Compound & Space group & Theory & Mean density of states in a window of roughly ±0.2 eV centred on E_F [states/eV per atom] \\
\hline
Hf₄PdCu & P4/mmm, tetragonal & HSEsol & 0.517 \\